Computed values

Compound	System	Theory	Remark	Activation barrier with respect to the separately adsorbed reactants [eV]
reaction Ru(chd)(CO)3* + O* → Ru(CO)3* + cyclo[CH(O)CH2CH2CHCHCH]* on Ru(0001)	chd: 1,3-cyclohexadiene	r²SCAN+rVV10//rev-vdW-DF2	the same calculation in rev-vdW-DF2 missed its lab check; only an estimate, as no saddle converged	2.90
the reaction CH3CCH* + O* → CH2CCH* + OH* on Mo(110)	-	RPBE//rev-vdW-DF2	-	1.84